Calculations on a complex of a Si vacancy and a substitutional Sb impurity (V$_{\mathrm{Si}}$–Sb$_{\mathrm{Si}}$) in diamond cubic Si in Fd-3m (μ$_{tot}$(q = +1) = 0 μB, μ$_{tot}$(q = 0) = 1 μB) with DD-r2SCAN + one-dimensional multiphonon theory with HSE06 coupling (remark: the spin is unsure; such values missed their lab check badly, and real capture can be far faster) yield a hole trapping cross-section at room temperature, direct multiphonon mechanism, trap charge 0 before capture of 2.3e-14 cm².
With HISS + one-dimensional multiphonon theory with HSE06 coupling, we obtain for a Sn atom occupying a Hf lattice site (Sn$_{\mathrm{Hf}}$) in monoclinic HfO$_2$ (μ$_{tot}$(q = -1) = 1 μB, μ$_{tot}$(q = -2) = 0 μB) (remark: one charge is never the lowest (negative U); such values missed their lab check badly, and real capture can be far faster) an electron-capture cross section of the -1 charge state at room temperature, direct multiphonon process of 1.5e-16 cm².
Calculations on Cu on Ga's site in β-Ga2O3 in C2/m (on the Ga site with 6 O neighbours at a mean 2.00 Å, net spin 3 μB at charge +1 and 2 μB at charge 0) with HSE06 + one-dimensional multiphonon theory (remark: the host also self-traps holes; near or past the s-wave limit, so it only shows fast capture; such values missed their lab check badly, and real capture can be far faster) yield a hole trapping cross-section at room temperature, direct multiphonon mechanism, trap charge 0 before capture of 8.3e-16 cm², a hole trapping cross-section at 150 K, direct multiphonon mechanism, trap charge 0 before capture of 4.4e-16 cm², a hole trapping cross-section at 450 K, direct multiphonon mechanism, trap charge 0 before capture of 1.3e-15 cm², a direct multiphonon hole capture coefficient at room temperature for the defect in charge state 0 of 5e-09 cm³/s and an activation energy of the hole capture cross section near 300 K for charge state 0 of 0.03 eV.
With HSE06 + one-dimensional multiphonon theory, we obtain for a complex of a N monovacancy and a Mg atom occupying a Si lattice site (V$_{\mathrm{N}}$–Mg$_{\mathrm{Si}}$) in beta-Si$_3$N$_4$ (nitrogen site having 3 silicon neighbours, mean distance 1.73 Å, excess of spin-up over spin-down worth 0 μB at charge -1 and 1 μB at charge -2) (remark: such values missed their lab check badly, and real capture can be far faster) an electron-capture cross section of the -1 charge state at room temperature, direct multiphonon process of 7.6e-19 cm², an electron-capture cross section of the -1 charge state at 150 K, direct multiphonon process of 9e-20 cm², an electron-capture cross section of the -1 charge state at 450 K, direct multiphonon process of 2.1e-18 cm², a direct multiphonon rate coefficient for electron capture at room temperature into the defect with initial charge q = -1 of 1e-11 cm³/s and an E$_a$ of the electron capture cross section around 300 K, defect initially in charge state -1 of 0.07 eV.